First-principles data

At the GGA-PBEsol level, Cs$_2$Na$_2$HgSb$_2$ (R$\bar{3}$m) shows a lowest q = 0 optical phonon frequency ν$_{opt}$ (minus sign if imaginary) of 19.01 cm-1.
According to WC, nickel trialuminide (Pmmm) (-1.6% biaxial strain in the (001) plane) has a D(E) averaged from about 0.2 eV below to about 0.2 eV above E$_F$ of 0.375 states/eV per atom and an average Fermi velocity of 7.978 10⁵ m/s.
At the HSE level, ScTiTaO$_6$ (P$\bar{3}$1c) shows a volume per atom of 11.4 Å3/atom.
According to r²SCAN, Cu$_3$AgCd$_2$Si$_2$Se$_4$Te$_4$ (C2) has a ⟨d⟩ from the Se site to its 4 NNs of 2.513 angstrom.